Q: What does harmonic transition-state theory on RPBE//rev-vdW-DF2 give for Ru(CO)5* dissociation into Ru(CO)4* and CO* on Ru(0001) (remark: it probably has a faster way to split)?
A: The log10 of the fraction of gas-phase collisions with the surface that lead to reaction at 300 °C is 0.0.

Q: What does harmonic transition-state theory on r²SCAN+rVV10//rev-vdW-DF2 give for the reaction Ti(N(CH3)2)2Cl2* → Ti(N(CH3)2)2Cl* + Cl* on Al-terminated Al3Ti(110) precovered with 7.1 CH3 per nm² (1.4 nm² cell) (remark: the same calculation in rev-vdW-DF2 missed its lab check on clean surfaces' barriers; the layer has a lower arrangement that the search missed; the layer rearranges into a higher form than its reference, and a lower one may exist; the search may have missed a lower arrangement of the layer; the layer is metastable; any barrier to entering the layer is left out; only an estimate, as no saddle converged; may be too fast, as any rise to the separated fragments isn't counted)?
A: The log10(reaction probability per collision from the gas) at 300 °C, site blocking by the layer ignored is -7.5.

Task: estimate the harmonic transition-state theory on rev-vdW-DF2 result for the reaction CoCl2* → CoCl* + Cl* on Al/Co-terminated CoAl(110) precovered with 14.3 Al per nm² (0.91 nm² cell) (remark: this method missed its lab check on clean surfaces' barriers).
Answer: log10 of the fraction of gas-phase collisions with the surface that lead to reaction at 300 °C 0.0

Q: What does harmonic transition-state theory on optB88-vdW//rev-vdW-DF2 give for IrCl(CO)3* → IrCl(CO)2* + CO* on NH/Ir(111) (NH precoverage = 5.8 nm⁻²) (surface cell area 1.03 nm²) (remark: the same calculation in rev-vdW-DF2 missed its lab check on clean surfaces' barriers; the layer rearranges into a higher form than its reference, and a lower one may exist; may be too fast, as any rise to the separated fragments isn't counted)?
A: The log10(reaction probability per collision from the gas) at 300 °C, site blocking by the layer ignored is 0.0.

Q: What does harmonic transition-state theory on r²SCAN+rVV10//rev-vdW-DF2 give for the reaction Ni(CH2CHCH2)(Cp)* → Ni(Cp)* + CH2CHCH2* on Ni/Si-terminated NiSi(111) precovered with 2.6 H per nm² (surface cell area 1.16 nm²) (remark: the same calculation in rev-vdW-DF2 missed its lab check on clean surfaces' barriers; the barrier may be too high, as the path starts above the reactants' lowest state; the layer rearranges into a higher form than its reference, and a lower one may exist; may be too fast, as any rise to the separated fragments isn't counted)?
A: The log10(reaction probability per collision from the gas) at 300 °C, site blocking by the layer ignored is -0.7.

Q: What does harmonic transition-state theory on RPBE//rev-vdW-DF2 give for the reaction CH3CH2OH* → CH2CH2OH* + H* on Rh(111) precovered with 1.9 (MeCp) per nm² (1.57 nm² cell) (remark: any barrier to entering the layer is left out)?
A: The log10(reaction probability per collision from the gas) at 300 °C, site blocking by the layer ignored is -15.4.

Task: estimate the harmonic transition-state theory on optB88-vdW//rev-vdW-DF2 result for the reaction Ru(tmm)(CO)3* → Ru(CH2C(CH)CH2)(CO)3* + H* on Al-terminated RuAl(100) precovered with 22.3 Ru per nm² (1.61 nm² cell, tmm: trimethylenemethane) (remark: the same calculation in rev-vdW-DF2 missed its lab check on clean surfaces' barriers; the program warned about an electronic state; the search may have missed a lower arrangement of the layer; may be too fast, as any rise to the separated fragments isn't counted).
Answer: log10 of the fraction of gas-phase collisions with the surface that lead to reaction at 300 °C 0.0

Task: estimate the harmonic transition-state theory on RPBE//rev-vdW-DF2 result for the reaction Al(CH3CH(CH2)CH3)3* → Al(CH3CH(CH2)CH3)2* + CH3CH(CH2)CH3* on Al/Ni-terminated NiAl(110) precovered with 1.8 CH3CH(CH2)CH3 per nm² (surface cell area 1.64 nm²) (remark: may be too fast, as any rise to the separated fragments isn't counted).
Answer: log10(reaction probability per collision from the gas) at 300 °C, site blocking by the layer ignored -18.2

Q: What does harmonic transition-state theory on optB88-vdW//rev-vdW-DF2 give for SiF3N(CH3)2* ⟶ SiF2N(CH3)2* + F* at the Si-terminated (011) facet of RhSi (MnP structure type, lattice constants b < a < c) (remark: the same calculation in rev-vdW-DF2 missed its lab check on barriers; the saddle is mainly another motion than the bond's breaking)?
A: The log10 of the fraction of gas-phase collisions with the surface that lead to reaction at 300 °C is -0.4.

Q: What does harmonic transition-state theory on RPBE//rev-vdW-DF2 give for the reaction Mo((CH3)3CN)2(N(CH3)2)2* → Mo((CH3)3CN)(N(CH3)2)2* + (CH3)3CN* on Si-terminated tetragonal MoSi2(112) precovered with 19.4 Mo per nm² (surface cell area 1.65 nm²) (remark: only an estimate, as no saddle converged; may be too fast, as any rise to the separated fragments isn't counted)?
A: The log10 of the fraction of gas-phase collisions with the surface that lead to reaction at 300 °C is 0.0.

Task: estimate the harmonic transition-state theory on RPBE//rev-vdW-DF2 result for SiCl4* → SiCl3* + Cl* on Mo3Si(110), Si-terminated, 3.0 CO nm⁻² precoverage (surface cell area 1.35 nm²) (remark: any barrier to entering the layer is left out; DFT didn't follow the whole path; may be too fast, as any rise to the separated fragments isn't counted).
Answer: log10(reaction probability per collision from the gas) at 300 °C, site blocking by the layer ignored -12.8

Task: estimate the harmonic transition-state theory on rev-vdW-DF2 result for adsorbed Cu(acac)2 → adsorbed Cu(CH3C(O)CHC(CH2)O)(acac) + adsorbed H on Al-terminated θ-CuAl2(001) pre-covered by CH3CH(CH2)CH3 at 1.6 nm⁻² (1.83 nm² cell, acac: acetylacetonate) (remark: this method missed its lab check on clean surfaces' barriers; the surface itself rearranges; counts from the reactant's rearranged layer; may be too fast, as any rise to the separated fragments isn't counted).
Answer: log10(reaction probability per collision from the gas) at 300 °C, site blocking by the layer ignored 0.0